Simulation summary

rhombohedral Li4NCl (space group #166), (0001)-plane biaxial strain: -0.5% | PBEsol | strain normal to the (0001) plane: 0.210 %
trigonal In2PAs (space group #156), (0001)-plane biaxial strain: -2.4% | r2SCAN | strain normal to the (0001) plane: 1.329 %
rhombohedral AlInPAs (space group #160), (0001)-plane biaxial strain: +3% | r2SCAN | strain normal to the (0001) plane: -1.502 %
trigonal Al3NiRu2 (space group #164), (0001)-plane biaxial strain: +3% | r2SCAN | strain normal to the (0001) plane: -1.468 %
trigonal Al5InAs3P3 (space group #156), (0001)-plane biaxial strain: -3% | HSE06 | strain normal to the (0001) plane: 1.617 %
rhombohedral RuSc2PbO6 (space group #146), (0001)-plane biaxial strain: +1% | r2SCAN | strain normal to the (0001) plane: -1.102 %
rhombohedral SnSi3 (space group #160), (0001)-plane biaxial strain: -0.8% | r2SCAN | strain normal to the (0001) plane: 0.332 %
rhombohedral GaSb3Se4Te2 (space group #160), (0001)-plane biaxial strain: +0.8% | r2SCAN+rVV10 | strain normal to the (0001) plane: -0.880 %
ScPt2Zn3 (space group P6/mmm), +1% biaxial strain in the (0001) plane | r2SCAN | strain normal to the (0001) plane: -0.724 %
hexagonal Pd2Ge (space group P-62m), -3% biaxial strain in the (0001) plane | r2SCAN | strain normal to the (0001) plane: 5.194 %
MgCdO2 (space group R3m), +1.2% biaxial strain in the (0001) plane | r2SCAN | strain normal to the (0001) plane: -0.883 %
rhombohedral lanthanum(II) bromide (space group #160), (0001)-plane biaxial strain: +2.4% | r2SCAN+D3(BJ) | strain normal to the (0001) plane: -1.739 %